Simulation summary

thermal ALD of CuAl on Al/Cu-terminated η2-CuAl(001) (axes b < c < a) from [Cu(iPr-amd)]2, then AlH(CH3)2, doses: 10 Pa for 2 s then 100 Pa for 10 s, with 5 s purges, iPr-amd: N,N'-diisopropylacetamidinate by a mean-field microkinetic model on RPBE//rev-vdW-DF2 (worse than guessing on published processes) (remark: this model missed its lab check; growth from the precursor alone may be false; the precursor already loosens a ligand as it lands; the model has no sink for the precursor's carbon, so any that stays limits growth; the cycles deposit an excess of the co-reactant's metal, off the film's composition, with solid C favoured; the co-reactant alone keeps depositing its own metal) → net Al GPC at 400 °C 210000 atoms/nm², net Cu GPC at 400 °C 2.9 atoms/nm²
thermal ALD of CuAl2 on Al/Cu-terminated θ-CuAl2(101) from Cu(hfac)2, then Al(N(CH3)2)3, then H2, doses: 10 Pa for 2 s then 100 Pa for 10 s then 100 Pa for 10 s, with 5 s purges, hfac: hexafluoroacetylacetonate by a mean-field microkinetic model on r2SCAN+rVV10//rev-vdW-DF2 (worse than guessing on published processes) (remark: this model missed its lab check; the precursor already loosens a ligand as it lands; the model has no sink for the precursor's carbon, so any that stays limits growth; saturation is unsure, as dense layers rebuild the surface; no growth of CuAl2, with solid AlF3 favoured; that may be false, as this functional puts deposition too far uphill) → net Al GPC at 100 °C 0.00 atoms/nm², net Cu GPC at 100 °C 0.00 atoms/nm²
thermal ALD of Ni2Al3 on Al-terminated Ni2Al3(10-11) from NiCp2, then AlH3(N(CH3)3), doses: 10 Pa for 2 s then 100 Pa for 10 s, with 5 s purges by a mean-field microkinetic model on optB88-vdW//rev-vdW-DF2 (worse than guessing on published processes) (remark: this model missed its lab check; the model has no sink for the precursor's carbon, so any that stays limits growth; some by-products' volatility is assumed; the cycles deposit an excess of the co-reactant's metal, off the film's composition, with solid Al4C3 favoured; the co-reactant alone keeps depositing its own metal) → net Al GPC at 300 °C 9.5e+06 atoms/nm², net Ni GPC at 300 °C 0.28 atoms/nm², net Al GPC at 400 °C 1.1e+07 atoms/nm², net Ni GPC at 400 °C 1.3 atoms/nm²
thermal ALD of NiAl on Al-terminated NiAl(100) using Ni(Me-amd)2 followed by Al(CH3)3 and then H2, doses: 10 Pa for 2 s then 100 Pa for 10 s then 100 Pa for 10 s, with 5 s purges, Me-amd: N,N'-dimethylacetamidinate by a mean-field microkinetic model on RPBE//rev-vdW-DF2 (worse than guessing on published processes) (remark: this model missed its lab check; growth from the precursor alone may be false; the precursor already loosens a ligand as it lands; the model has no sink for the precursor's carbon, so any that stays limits growth; no growth of NiAl, with solid C favoured; that may be false, as this functional puts deposition too far uphill; not yet steady; a gap in growth may be false, as a full layer can jam in the model) → net Al GPC at 200 °C 0.024 atoms/nm², net Ni GPC at 200 °C 0.022 atoms/nm²
thermal atomic layer deposition of CoAl on the Al/Co-terminated CoAl(110) surface using sequential CoCl2(tmeda), Al(CH3)2Cl and H2 pulses, doses: 10 Pa for 2 s then 100 Pa for 10 s then 100 Pa for 10 s, with 5 s purges, tmeda: tetramethylethylenediamine by a mean-field microkinetic model on r2SCAN+rVV10//rev-vdW-DF2 (worse than guessing on published processes) (remark: this model missed its lab check; the model has no sink for the precursor's carbon, so any that stays limits growth; the slab's lower magnetic state isn't used; no growth of CoAl, with solid AlN favoured; that may be false, as this functional puts deposition too far uphill) → net Al GPC at 100 °C 0.00 atoms/nm², net Co GPC at 100 °C 0.00 atoms/nm²